First-principles data

formula	system	theory	remark	ΔE$_B$(O 1s, initial state) with respect to the pristine-film O average [eV]	initial-state ΔBE(O 1s) vs. the same atom without the defect [eV]
amorphous oxide of In and Zn in the atomic ratio 1:5	O atom (bonded to 4 Zn; 3.18 Å from the defect) at an O vacancy holding two H (charge +2; as one H on metal and a hydroxyl; the missing O was bonded to 2 In and 2 Zn; nearest metals Zn at 1.9 Å, Zn at 1.9 Å, In at 2.6 Å, In at 2.9 Å and Zn at 3.3 Å)	r2SCAN	not checked against measurements; a learned potential made the glass; without the cell's charged background, about 0.2 eV higher per unit of positive charge; with the core hole its sign may differ	-0.03	-0.02
amorphous oxide of In and Zn in the atomic ratio 2:1	O atom (neighbours In at 2.21 Å (which has 5 O), In at 2.29 Å (5 O), In at 2.31 Å (5 O), In at 2.39 Å (5 O); 1.84 Å from the defect) at an O vacancy (charge +2; the missing O was bonded to 4 In and 1 Zn; nearest metals In at 2.3 Å, In at 2.3 Å, Zn at 2.4 Å, In at 2.4 Å and In at 2.5 Å)	r2SCAN	not checked against measurements; a learned potential made the glass; without the cell's charged background, about 0.2 eV higher per unit of positive charge; with the core hole its sign may differ	0.74	0.94
amorphous mixed oxide of indium, gallium and zinc in the atomic proportions 2:1:2	O atom (bonded to 3 In and 1 Zn; 2.52 Å from the defect) at interstitial H (charge -1; as H on metal; nearest metals In at 1.8 Å, In at 2.2 Å, Ga at 2.7 Å, Zn at 2.8 Å and Ga at 2.9 Å)	r2SCAN	not checked against measurements; a learned potential made the glass; usually not the lowest form at this charge; without the cell's charged background, about 0.2 eV higher per unit of positive charge; with the core hole its sign may differ	-0.23	-0.51
amorphous In-Zn oxide (In:Zn = 1:1)	O atom (bonded to 3 In and 1 Zn; 2.97 Å from the defect) at interstitial H (charge +1; as a hydroxyl; nearest metals In at 2.6 Å, In at 2.7 Å, In at 2.7 Å, In at 2.8 Å and In at 2.9 Å)	r2SCAN	not checked against measurements; a learned potential made the glass; without the cell's charged background, about 0.2 eV higher per unit of positive charge; with the core hole its sign may differ	0.36	0.11
amorphous oxide of Ga and Zn in the atomic ratio 1:5	O atom (bonded to 2 Ga and 1 Zn; 3.69 Å from the defect) at interstitial H (charge +1; as a hydroxyl; nearest metals Zn at 2.5 Å, Zn at 2.6 Å, Zn at 2.6 Å, Zn at 2.7 Å and Zn at 2.7 Å)	r2SCAN	not checked against measurements; a learned potential made the glass; includes a lasting rearrangement of the glass; without the cell's charged background, about 0.2 eV higher per unit of positive charge; with the core hole its sign may differ	0.42	0.13
amorphous mixed oxide of indium, gallium and zinc in the atomic proportions 1:2:1	O atom (bonded to 2 In and 1 Zn; 3.40 Å from the defect) at an O vacancy (charge +2; the missing O was bonded to 2 In and 1 Ga; nearest metals Ga at 2.4 Å, In at 2.4 Å, In at 2.4 Å, Zn at 3.0 Å and In at 3.6 Å)	r2SCAN	not checked against measurements; a learned potential made the glass; without the cell's charged background, about 0.2 eV higher per unit of positive charge; with the core hole its sign may differ	-0.13	0.46
amorphous mixed oxide of indium, gallium and zinc in the atomic proportions 2:1:1	O atom (of a hydroxyl; neighbours In at 2.12 Å (which has 6 O), In at 2.12 Å (6 O); H at 0.966 Å; 0.97 Å from the defect) at interstitial H (charge +1; as a hydroxyl; nearest metals In at 2.5 Å, In at 2.5 Å, Ga at 2.5 Å, Ga at 2.5 Å and In at 2.9 Å)	r2SCAN	not checked against measurements; a learned potential made the glass; without the cell's charged background, about 0.2 eV higher per unit of positive charge; with the core hole its sign may differ	0.91	1.37
amorphous mixed oxide of indium, gallium and zinc in the atomic proportions 2:3:1	O atom (bonded to 1 In and 2 Ga; 3.22 Å from the defect) at an O vacancy with one H 2.1 Å away (charge -1; as H on metal; the missing O was bonded to 1 In and 2 Ga; the metals nearest to the vacant site are Ga at 1.6 Å, Ga at 1.6 Å, In at 2.3 Å, Ga at 3.5 Å and Ga at 3.8 Å)	r2SCAN	not checked against measurements; a learned potential made the glass; metals trap two of the electrons, and in HSE06 such forms are almost never as stable as charge +1; without the cell's charged background, about 0.2 eV higher per unit of positive charge; with the core hole its sign may differ	0.23	-0.14
amorphous Ga2O3	O atom (bonded to 3 Ga; 3.21 Å from the defect) at interstitial H (charge +1; as a hydroxyl; nearest metals Ga at 2.5 Å, Ga at 2.5 Å, Ga at 2.7 Å, Ga at 2.9 Å and Ga at 3.1 Å)	r2SCAN	not checked against measurements; a learned potential made the glass; without the cell's charged background, about 0.2 eV higher per unit of positive charge; with the core hole its sign may differ	0.51	0.05
amorphous mixed oxide of indium, gallium and zinc in the atomic proportions 1:3:2	O atom (bonded to 1 In, 1 Ga and 2 Zn; 3.62 Å from the defect) at an O vacancy holding two H (charge +2; as one H on metal and a hydroxyl; the missing O was bonded to 1 Ga and 3 Zn; nearest metals Zn at 1.8 Å, Zn at 1.9 Å, Ga at 2.2 Å, Zn at 2.9 Å and Ga at 3.3 Å)	r2SCAN	not checked against measurements; a learned potential made the glass; without the cell's charged background, about 0.2 eV higher per unit of positive charge; with the core hole its sign may differ	0.33	0.29
amorphous In-Ga oxide (In:Ga = 3:1)	O atom (bonded to 3 In and 1 Ga; 2.69 Å from the defect) at an O vacancy holding one H (charge -1; as H on metal; the missing O was bonded to 2 In and 2 Ga; nearest metals Ga at 1.8 Å, In at 2.3 Å, In at 2.6 Å, Ga at 3.4 Å and Ga at 3.5 Å)	r2SCAN	not checked against measurements; a learned potential made the glass; the structure isn't a minimum in HSE06; it may ionize in a larger cell; metals trap two of the electrons, and in HSE06 such forms are almost never as stable as charge +1; includes a lasting rearrangement of the glass; without the cell's charged background, about 0.2 eV higher per unit of positive charge; with the core hole its sign may differ	0.00	0.03
amorphous oxide of In and Zn in the atomic ratio 1:3	O atom (bonded to 2 In and 2 Zn; 3.17 Å from the defect) at an O vacancy holding one H (charge +1; as H on metal; the missing O was bonded to 1 In and 3 Zn; nearest metals Zn at 1.8 Å, Zn at 2.0 Å, In at 2.4 Å, Zn at 2.5 Å and Zn at 3.0 Å)	r2SCAN	not checked against measurements; a learned potential made the glass; without the cell's charged background, about 0.2 eV higher per unit of positive charge; with the core hole its sign may differ	0.23	0.12
amorphous Ga-Zn oxide (Ga:Zn = 2:1)	O atom (bonded to 3 Ga; 2.78 Å from the defect) at interstitial H (charge +1; as a hydroxyl; nearest metals Ga at 2.4 Å, Zn at 2.5 Å, Ga at 2.6 Å, Ga at 3.0 Å and Ga at 3.1 Å)	r2SCAN	not checked against measurements; a learned potential made the glass; without the cell's charged background, about 0.2 eV higher per unit of positive charge; with the core hole its sign may differ	0.13	0.06
amorphous InGaZnO$_4$	O atom (bonded to 1 In, 1 Ga and 1 Zn; 3.08 Å from the defect) at an O vacancy with one H 4.2 Å away (charge -1; as H on metal; the missing O was bonded to 2 In, 1 Ga and 1 Zn; the metals nearest to the vacant site are In at 1.6 Å, In at 2.0 Å, Zn at 2.2 Å, Ga at 3.3 Å and Ga at 3.4 Å)	r2SCAN	not checked against measurements; a learned potential made the glass; metals trap two of the electrons, and in HSE06 such forms are almost never as stable as charge +1; without the cell's charged background, about 0.2 eV higher per unit of positive charge; with the core hole its sign may differ	-0.62	-0.13
amorphous oxide of In and Ga in the atomic ratio 1:2	O atom (bonded to 2 In and 1 Ga; 3.45 Å from the defect) at interstitial H (charge -1; as H on metal; nearest metals Ga at 1.5 Å, Ga at 2.8 Å, Ga at 3.0 Å, Ga at 3.3 Å and In at 3.4 Å)	r2SCAN	not checked against measurements; a learned potential made the glass; usually not the lowest form at this charge; without the cell's charged background, about 0.2 eV higher per unit of positive charge; with the core hole its sign may differ	0.17	0.10
amorphous In$_2$O$_3$	O atom (bonded to 4 In; 2.75 Å from the defect) at an O vacancy holding one H (charge +1; as H on metal; the missing O was bonded to 3 In; nearest metals In at 2.1 Å, In at 2.2 Å, In at 2.3 Å, In at 3.1 Å and In at 3.2 Å)	r2SCAN	not checked against measurements; a learned potential made the glass; without the cell's charged background, about 0.2 eV higher per unit of positive charge; with the core hole its sign may differ	0.42	0.05